Simulation summary

We ran r2SCAN on La2CuAu3Al4 (P-4m2) and found that its second-order elastic constant C11 is 168 GPa, its second-order elastic constant C12 is 52.0 GPa, its second-order elastic constant C13 is 82.5 GPa, its second-order elastic constant C33 is 141 GPa, its second-order elastic constant C44 is 38.5 GPa and its second-order elastic constant C66 is 31.4 GPa. When tetragonal Pd4Cu3Ge (No. 139) is calculated with r2SCAN, the dNN(Pd–Cu) is 2.59 Å and the dNN(Pd–Ge) is 2.59 Å. We ran r2SCAN on orthorhombic perovskite samarium scandate and found that its dNN(Sc–O) is 2.09 Å and its dNN(Sm–O) is 2.29 Å. When monoclinic MnZrTe3 (No. 11) is calculated with r2SCAN+rVV10, the E(VB) − E(VB−1) in the spin channel of the valence-band maximum is 0.02 eV.